Calculated properties

When a Rh₄Ni(0 0 1) slab (space group Immm, #71) (slab thickness = 19.7 Å) is calculated with r²SCAN, the surface energy γ is 2.59 J/m2.
When La₂AgP₂O (space group C2/m, #12) is calculated with PBEsol, the polycrystalline shear modulus in the Voigt-Reuss-Hill approximation is 33.91 GPa, the Young's modulus E in the Hill approximation is 90.09 GPa, the ν (Hill average) is 0.329, the aggregate compressional wave velocity VP is 4.588 km/s, the polycrystalline shear wave velocity is 2.319 km/s and the θD from elastic constants is 283.5 K.
We ran HSE06 on Pb₂ZnO₂Cl₂ (space group C2/m, #12) and found that its theoretical minimum direct energy gap is 3.650 eV.
When AgPb₂ClBr₄ (space group C2/m, #12) is calculated with MACE-MPA-0+D3(BJ) (machine-learned potential), the mean atomic volume is 27.6 Å^3/atom.
When the (10-10) surface of Be3N2 (space group P63/mmc) (7.4 Å film) is calculated with BLYP, the conduction band minimum below the vacuum level is 1.98 eV.
When an AuSn(1 1 0) slab (space group P4/mmm, #123) (slab thickness = 14.6 Å) is calculated with PET-OMat-S (machine-learned potential), the surface energy γ is 0.39 J/m2.
When Hf₂Ir₂CoNiAl₂ (space group P4̄m2, #115) is calculated with r²SCAN+rVV10, the DOS near EF (about ±0.4 eV) is 0.417 states/eV per atom, the spin polarization near the Fermi level is 31.33 % and the largest atomic spin magnetic moment is 1.435 μ_B.
When the (100) surface of La2YNi (space group Pnma) (10.4 Å film) is calculated with HSE06 (remark: doubtful: it includes the strain energy of another functional's geometry), the surface energy γ is 1.04 J/m2.
When Fe₂RuNi₂Cu (space group C2, #5) is calculated with v2-sregTM, the magnetization M is 0.84 μB/atom.
We ran LDA on a neutral Os vacancy in OsSi (space group Pm-3m) (32-atom cell, Si-rich) (remark: doubtful: it includes the strain energy of another functional's geometry) and found that its defect formation energy is 1.18 eV.
We ran TASK on Rb₂Al₂Se₃S (space group P1, #1) and found that its hole eff. mass (directional harmonic avg.) is 1.680 m₀ and its optical transition energy (median) is 8.753 eV.
We ran r²SCAN on the (001) surface of AgCuF3 (space group Pnma) (11.0 Å film) (remark: doubtful) and found that its conduction band minimum below the vacuum level is 6.03 eV.
We ran HSEsol on a (110)-oriented film of Ti₃WRu₂ (approximately 9 Å thick, with Ir on the outermost Ru sites) and found that its theoretical energy gap is 0.00 eV.
When Sr2FeO3F (space group I4mm) is calculated with PBEsol, the largest atomic spin magnetic moment is 3.342 μ_B.
We ran r²SCAN on RuPb₂ (space group P4/mmm, #123) and found that its unit cell dimension a is 4.743 Å, its unit cell dimension c is 3.225 Å, its density is 11.80 g/cm^3, its mean nearest-neighbor separation is 2.868 Å and its average distance between Pb and its 10 nearest neighbours is 3.133 Å.
We ran optB88-vdW on a zirconium dopant on a lanthanum site (Zr_La) (4-fold site) in La₅Ru₂Sn (space group Fmmm, #69) (1/20 substitution) (remark: doubtful: it includes the strain energy of another functional's geometry) and found that its substitutional energy is 0.30 eV.
We ran r²SCAN on a Hf₂NbVN₄(0 1 0) slab (space group Cm, #8) (slab thickness = 7.8 Å) and found that its theoretical energy gap is 0.00 eV.
When Ca2La2Pd2CuAg (space group Cm) is calculated with PBEsol, the bulk modulus B is 55 GPa.
We ran PBEsol on a Fe₅CoPt₄(1 1 0) slab (space group Pmmm, #47) (slab thickness = 4.3 Å) and found that its magnetization M is 1.90 μB/atom.
When a neutral nitrogen-site vacancy (V_N) (site 1 of 5) in Hf₆Zr₂C₃N₅ (space group Cm, #8) (relative to the pure elements, supercell of 48 atoms) is calculated with MACE-MPA-0 (machine-learned potential), the defect formation energy is 3.18 eV.
When a Ru₃PtAl₄(112̄0) slab (space group R3̄m, #166) (slab thickness = 8.4 Å) is calculated with PBEsol, the DOS near EF (about ±0.2 eV) is 0.685 states/eV per atom.
Experimentally, Ru2Ge3 (P-4c2) has a = 5.709 Å (tetragonal Ru2Si3 type, x-ray diffraction). Experimentally, Ru2Ge3 (orthorhombic Ru2Ge3 type, Pbcn) has a density of 9.23 g/cm³ (X-ray density). When Ru₂Ge₃ (space group P4̄c2, #116) is calculated with r²SCAN, the unit cell dimension a is 5.740 Å, the unit cell dimension c is 9.275 Å, the density is 9.131 g/cm^3, the mean nearest-neighbor separation is 2.413 Å and the average distance between Ge and its 2 nearest neighbours is 2.427 Å.
We ran PET-OMat-S (machine-learned potential) on LaGaSbBi (space group C2221) and found that its formation energy per atom is -0.63 eV atom⁻¹.
We ran r²SCAN on Ag substituting for Ti in rock-salt TiC (space group Fm-3m) (1 in 16) and found that its DOS near EF (about ±0.4 eV) is 0.183 states/eV per atom.
When a palladium dopant on a titanium site (Pd_Ti) in antiferrodistortive strontium titanate (1/8 substitution) is calculated with PBEsol+DMFT, the largest local d moment surviving at long times in the paramagnet is 0.000 μ_B and the highest instantaneous on-site magnetic moment of the d electrons is 1.103 μ_B.
When a neutral hydrogen interstitial (Hᵢ) in Y₂MnNiO₆ (space group C2/m, #12) (relative to the pure elements, supercell of 40 atoms) is calculated with GAM (remark: doubtful: it includes the strain energy of another functional's geometry), the defect formation energy is 3.43 eV.
We ran r²SCAN on ScPd₂Cu (space group Fmmm, #69) and found that its unit cell dimension a is 5.754 Å, its b lattice parameter is 5.755 Å, its unit cell dimension c is 7.361 Å, its density is 8.757 g/cm^3, its mean nearest-neighbor separation is 2.743 Å and its average distance between Sc and its 12 nearest neighbours is 2.788 Å.
We ran HISS on Sb substituting for Sn (site 3 of 3) in Sn5Te7 (space group P-3m1) (20% Sb) and found that its DOS near EF (about ±0.4 eV) is 0.424 states/eV per atom.
When a (001)-oriented film of Ni₃GeSi₂ (t_film ≈ 8 Å, surface ∥ parent {101}_tet, Co replacing the outermost Ni) is calculated with HSE06, the magnetization M is 0.29 μB/atom.
When a bismuth dopant on a tin site (Bi_Sn) in Mg₇Sn (space group I4/mmm, #139) (1/9 substitution) is calculated with optB88-vdW (remark: doubtful: it includes the strain energy of another functional's geometry), the substitutional energy is 0.10 eV.
We ran HISS on InGaGe₂Te₆ (space group P312, #149) (remark: doubtful: it includes the strain energy of another functional's geometry) and found that its mixing enthalpy with respect to P3̄1m InGeTe₃ and P3̄1m GaGeTe₃ is 1.937 meV per atom.
We ran PBEsol on InGa₂Al₃Sb₄P₂ (space group P1, #1) and found that its hole eff. mass (directional harmonic avg.) is 0.178 m₀ and its mixing enthalpy with respect to R3 InGa₂Al₃Sb₆ and R3 InGa₂Al₃P₆ is 37.34 meV per atom.